formula & space group & theory & result & expt. \\
\hline
tetragonal intermetallic CrPt$_6$Pb & P4/mmm & r2SCAN & density of states within about 0.2 eV of the Fermi level 1.065 states/eV per atom; spin polarisation near the Fermi level 48.64 %; largest spin moment on one atom 3.249 μB & - \\
orthorhombic yttrium nickel boride (YNi$_2$B$_2$) & Fddd & HSE06 & density of states within about 0.2 eV of the Fermi level 0.367 states/eV per atom & - \\
orthorhombic LaNiPtScZn$_4$ & Amm2 & LDA & density of states within about 0.2 eV of the Fermi level 0.493 states/eV per atom & - \\
monoclinic intermetallic Zr$_3$CoBi & P2$_1$/m & r2SCAN & density of states within about 0.2 eV of the Fermi level 0.785 states/eV per atom & - \\
tetragonal AsTeU & P4/nmm & N12 & density of states within about 0.2 eV of the Fermi level 1.881 states/eV per atom; spin polarisation near the Fermi level 87.28 %; largest spin moment on one atom 2.286 μB & AsTeU (I4/mmm): ordered moment = 1.29 μB (for U, neutron diffraction) \\
tetragonal intermetallic Fe$_4$Ni$_3$ & I4/mmm & PBEsol & density of states within about 0.2 eV of the Fermi level 1.318 states/eV per atom; spin polarisation near the Fermi level -74.21 %; largest spin moment on one atom 2.647 μB & - \\
tetragonal barium zinc germanide (Ba$_2$Zn$_7$Ge) & P$\bar{4}$m2 & vdW-DF-C09 & density of states within about 0.2 eV of the Fermi level 0.661 states/eV per atom & - \\
orthorhombic intermetallic AuPdNiGa & Pmmm & LDA & density of states within about 0.2 eV of the Fermi level 0.350 states/eV per atom; mean Fermi velocity 2.499 10⁵ m/s & - \\